Simulation summary

With r2SCAN+rVV10 shifted to the HSE06 gap, we obtain for Tl₃Ho₂ScSe₆ [C2/m] a refractive index at 589 nm for light polarized along a of 3.03, a n_b(589 nm) of 3.03 and a refractive index along c* at a wavelength of 589 nm of 3.21.
Calculations on YSnF₇ [P2₁/c] with r2SCAN shifted to the HSE06 gap yield a principal refractive index at 589 nm (axis inclined 17° to c) of 1.46, a n_b(589 nm) of 1.46 and a RI at 589 nm (vibration direction 11° from a) of 1.47.
Calculations on Ra₃Ta₂VO₉ [P-3m1] with r2SCAN+U shifted to the HSE06 gap yield a refractive index for 589 nm light polarised normal to the c axis of 2.39 and a c-axis refractive index at 589 nm of 2.42.
Calculations on TlCuPS₃ [P2₁/c] with r2SCAN shifted to the HSE06 gap with spin–orbit coupling yield a n_b(589 nm) of 2.68, a RI at 589 nm (vibration direction 56° from a) of 2.72 and a principal refractive index at 589 nm (axis inclined 15° to c) of 2.83.